Simulation summary

- alpha-quartz SiO2 (P3221), C on O's site next to Mg on Si's site, charge 0, spin 1, about C1 symmetry, nucleus: Si with 4 O at 1.59 to 1.69 Å, 2.75 Å from the atom with the most spin: PBEsol on HSE06 geometries (remark: the ground state is unsure) net spin on the atom (in its Voronoi cell) 0.022 electrons
- monoclinic HfO2 (P21/c), Ti on Hf's site next to a vacancy of O, charge 0, spin 1, on the O site with 3 Hf at a mean 2.08 Å, about C1 symmetry, nucleus: Hf with 7 O at 2.06 to 2.26 Å, 3.33 Å from the atom with the most spin: PBEsol on HSE06 geometries net spin on the atom (in its Voronoi cell) 0.016 electrons
- c-elemental silicon, boron-sulfur pair (BSi–SSi), charge 0, spin 1/2, about C3v symmetry, nucleus: Si with 4 Si at 2.35 to 2.36 Å, 5.58 Å from the atom with the most spin, mean of 3 alike: PBEsol on HSE06 geometries (remark: probably depends on the cell's size) net spin on the atom (in its Voronoi cell) 0.010 electrons
- 4H-SiC (P63mc), F on C's site, 4H polytype, charge 0, spin 1/2, on the quasi-cubic site of C, about Cs symmetry, nucleus: Si with 4 C at 1.89 to 1.90 Å, 2.65 Å from the atom with the most spin, mean of 2 alike: DD-PBE0 on HSE06 geometries net spin on the atom (in its Voronoi cell) 0.064 electrons
- β-trisilicon tetranitride (P6₃/m), boron-carbon pair (BSi–CSi), charge 0, spin 1/2, about C1 symmetry, nucleus: Si with 4 N at 1.72 to 1.73 Å, 1.72 Å from the atom with the most spin, the higher in isotropic coupling's size of 2 such: HSE06 net spin on the atom (in its Voronoi cell) 0.008 electrons, net s spin on the atom (in its PAW sphere) -0.004 electrons, net p spin on the atom (in its PAW sphere) -0.006 electrons, net d spin on the atom (in its PAW sphere) 0.009 electrons
- A-type lanthanum(III) oxide, hydrogen-hydrogen pair (Hᵢ–Hᵢ), charge -1, spin 1/2, about C2 symmetry, nucleus: La with 7 O at 2.35 to 2.74 Å, 4.8 Å from the atom with the most spin, mean of 2 alike: HSE06 (remark: this charge is never the stable one) net spin on the atom (in its Voronoi cell) 0.003 electrons, net p spin on the atom (in its PAW sphere) 0.001 electrons, net d spin on the atom (in its PAW sphere) 0.001 electrons, net f spin on the atom (in its PAW sphere) 0.001 electrons